Computed values

formula & space group & system & measured & theory & remark & VBM depth below vacuum [eV] \\
\hline
Sn3TeSe8 & R-3m & sheet, 1 layer & - & rVV10 & - & 5.82 \\
(001) CdSe surface & P4$_2$/mnm & 10.8 Å thick film & CdSe (wurtzite, P63mc): ionisation energy = 6.62 eV (photothreshold) & HSE06 & - & 6.15 \\
(001) BeP$_2$ surface & P4$_1$2$_1$2 & 4.2 Å thick film & - & LDA & - & 5.56 \\
(110) MnCuSrSe$_3$ surface & Cmcm & 3.7 Å thick film & - & r2SCAN & - & 4.89 \\
Cs2HfCl4Br2 & C2/m & (100) surface, 19.1 Å film & - & PBEsol & - & 6.10 \\
(001) LaSbO$_4$ surface & I4$_1$/a & 11.6 Å thick film & - & HSE06 & - & 8.26 \\
CdAl4As4Se & R3m & (11-20) surface, 4.0 Å film & - & PBEsol & - & 5.68 \\
CaMgTaN3 & P21/m & (100) surface, 11.5 Å film & - & BEEF-vdW & - & 3.10 \\
SrBiBS4 & C2/m & (110) surface, 11.2 Å film & - & HSE06 & - & 6.02 \\
(11$\bar{2}$0) ZnHgMg$_2$Te$_4$ surface & P3m1 & 11.2 Å thick film & - & HSEsol & - & 5.85 \\
(11$\bar{2}$0) Al$_2$InBAs$_4$ surface & R3m & 5.9 Å thick film & - & HSE06 & - & 4.98 \\
RbScGeBr6 & P312 & (11-20) surface, 10.5 Å film & - & r2SCAN & - & 6.47 \\
(11$\bar{2}$0) Pb$_5$STe$_4$ surface & R$\bar{3}$m & 9.0 Å thick film & - & vdW-DF3-opt1 & - & 4.92 \\
(11$\bar{2}$0) BiCa$_2$Sb surface & R3m & 4.9 Å thick film & - & r²SCAN+SOC & - & 3.80 \\
NaCaP & F-43m & (110) surface, 9.5 Å film & - & r2SCAN & - & 3.92 \\
LiMgH3 & R-3 & (11-20) surface, 7.4 Å film & - & WC & - & 5.30 \\
HfTeSe$_4$ & P2/m & ultrathin sheet, layer count 2 & - & LDA & - & 5.86 \\
SrInAlGe2 & P3m1 & (11-20) surface, 6.5 Å film & - & r2SCAN & - & 3.99 \\
(100) MgFr$_2$F$_4$ surface & I4/mmm & 8.4 Å thick film & - & HISS & - & 8.06 \\
PtHf$_2$Se$_4$Te$_2$ & - & neutral tellurium vacancy defect ($\mathrm{Vac_{Te}}$) (next to 3 Hf) in a sheet, simulation box of 27 atoms & - & LDA & doubtful & 5.40 \\
(010) MgCaF$_4$ surface & C2/c & 10.8 Å thick film & - & HISS & - & 11.69 \\
(100) HgPdCs$_2$Cl$_6$ surface & I4/mmm & 11.1 Å thick film & - & HSE03 & - & 6.90 \\
(10$\bar{1}$1) hexagonal La$_2$O$_3$ surface & - & 5.9 Å thick film & - & HSE06 & - & 3.71 \\
(101) Ga$_2$MgTe$_4$ surface & I$\bar{4}$2m & 21.4 Å thick film & - & r2SCAN & - & 5.61 \\